Cu in Fm-3m, substitutional Si-Ti pair (both on Cu sites), 108-site supercell, 2.63 Å apart, on lattice sites 2.53 Å apart, sharing 4 host neighbours
functional: DFT (r2SCAN)
change in the relaxation volume on pairing: 0.3 Å³
largest displacement of a host atom: 0.05 Å
Bader charge of Si: -0.06 e
shortest Si-Cu distance: 2.44 Å
displacement of Si off the lattice site: 0.08 Å
Bader charge of Ti: 1.37 e

Al2Cu in I4/mcm, Si_Cu-O_i pair, θ phase structure, 96-site supercell, 5.62 Å apart, sharing no host neighbours, O beside 4 Al
functional: DFT (r2SCAN)
change in the relaxation volume on pairing: 0.1 Å³
largest displacement of a host atom: 0.24 Å
Bader charge of Si: -2.09 e
shortest Si-Cu distance: 2.34 Å
displacement of Si off the lattice site: 0.02 Å
Bader charge of O: -1.82 e

Mo in Im-3m, complex of two ruthenium atoms replacing two molybdenum atoms, 108-site supercell, 2.92 Å apart, on lattice sites 2.73 Å apart, sharing no host neighbours
functional: DFT (r2SCAN)
change in the relaxation volume on pairing: 0.1 Å³
largest displacement of a host atom: 0.04 Å
Bader charge of Ru: -0.78 e
shortest Ru-Mo distance: 2.65 Å
displacement of Ru off the lattice site: 0.09 Å

Ru in P6_3/mmc, Mo_Ru-H_i pair, 96-site supercell, 1.99 Å apart, sharing 4 host neighbours, H beside 5 Ru
functional: DFT (r2SCAN)
change in the relaxation volume on pairing: -0.1 Å³
largest displacement of a host atom: 0.05 Å
Bader charge of Mo: 0.84 e
shortest Mo-Ru distance: 2.61 Å
displacement of Mo off the lattice site: 0.05 Å
Bader charge of H: -0.24 e